Simulation summary

Within r²SCAN+rVV10 with HSE06 band edges, I4/mmm SrO2(001) on P63mc GaN(10-10) is found to have a band offset VBM(SrO2) − VBM(GaN) of -0.66 eV and a band offset CBM(SrO2) − CBM(GaN) of 0.84 eV.
a NbFeSb(110)/cubic ZrO2(110) stack was studied in r²SCAN+rVV10 with HSE06 band edges, where its band offset VBM(NbFeSb) − VBM(ZrO2) equals 3.18 eV and its band offset CBM(NbFeSb) − CBM(ZrO2) equals -0.56 eV.
Within r²SCAN+rVV10 with HSE06 band edges, a Hf2N2S(0001)/PbS(100) stack is found to have a band offset VBM(Hf2N2S) − VBM(PbS) of -0.62 eV.
Within HSE06, a ZnSe(110)/InGaP2(100) [zincblende (110)] stack, fit 3 (remark: this method missed its lab check) is found to have a band offset VBM(ZnSe) − VBM(InGaP2) of -0.64 eV and a band offset CBM(ZnSe) − CBM(InGaP2) of -0.09 eV.
Within r²SCAN+rVV10 with HSE06 band edges, Pmc21 AlInN2(110) [wurtzite (10-10)] on P-421m BaS3(101) is found to have a band offset VBM(AlInN2) − VBM(BaS3) of -0.09 eV and a band offset CBM(AlInN2) − CBM(BaS3) of -0.03 eV.
Within r²SCAN+rVV10 with HSE06 band edges, a 6H SiC(0001)B/rhombohedral MoS2(0001) stack is found to have a band offset VBM(SiC) − VBM(MoS2) of -0.25 eV and a band offset CBM(SiC) − CBM(MoS2) of 1.26 eV.
R-3c RhF3(0001) on P63/mmc BN(0001) was studied in r²SCAN+rVV10 with HSE06 band edges, where its band offset VBM(RhF3) − VBM(BN) equals 1.28 eV and its band offset CBM(RhF3) − CBM(BN) equals -1.04 eV.
Pnma GeS(001) on Fddd Sc2S3(001) was studied in r²SCAN+rVV10 with HSE06 band edges, where its band offset VBM(GeS) − VBM(Sc2S3) equals 0.84 eV and its band offset CBM(GeS) − CBM(Sc2S3) equals 0.60 eV.
a hexagonal CuI(11-20)/LuN(100) stack was studied in r²SCAN+rVV10 with HSE06 band edges, where its band offset VBM(CuI) − VBM(LuN) equals -0.33 eV and its band offset CBM(CuI) − CBM(LuN) equals 1.20 eV.
Within r²SCAN+rVV10 with HSE06 band edges, a Sr2B2O5(101)/Ta3N5(001) stack is found to have a band offset VBM(Sr2B2O5) − VBM(Ta3N5) of -2.34 eV and a band offset CBM(Sr2B2O5) − CBM(Ta3N5) of 1.59 eV.
a cubic CdSe(110)/InGaSb2(100) [zincblende (110)] stack was studied in HSE06 (remark: not checked against measurements), where its band offset VBM(CdSe) − VBM(InGaSb2) equals -1.50 eV and its band offset CBM(CdSe) − CBM(InGaSb2) equals -0.22 eV.
Within r²SCAN+rVV10 with HSE06 band edges, a GaSb(100)/CuInTe2(001) stack, fit 2 (remark: not checked against measurements) is found to have a band offset VBM(GaSb) − VBM(CuInTe2) of 0.10 eV and a band offset CBM(GaSb) − CBM(CuInTe2) of -0.11 eV.
a RuSb2(010)/AlN(10-10) stack was studied in r²SCAN+rVV10 with HSE06 band edges, where its band offset VBM(RuSb2) − VBM(AlN) equals 2.31 eV and its band offset CBM(RuSb2) − CBM(AlN) equals -2.81 eV.
Within r²SCAN+rVV10 with HSE06 band edges, a BaCu2S2(100)/As2Te3(100) stack is found to have a band offset VBM(BaCu2S2) − VBM(As2Te3) of 0.06 eV and a band offset CBM(BaCu2S2) − CBM(As2Te3) of 1.43 eV.
Within r²SCAN+rVV10 with HSE06 band edges, a RbCl(100)/HfSiO4(110) stack is found to have a band offset VBM(RbCl) − VBM(HfSiO4) of 0.81 eV and a band offset CBM(RbCl) − CBM(HfSiO4) of -0.18 eV.
Within r²SCAN+rVV10 with HSE06 band edges, P-43m Cu3NbS4(110) on Pnma YCrO3(001) is found to have a band offset VBM(Cu3NbS4) − VBM(YCrO3) of 0.87 eV and a band offset CBM(Cu3NbS4) − CBM(YCrO3) of -0.99 eV.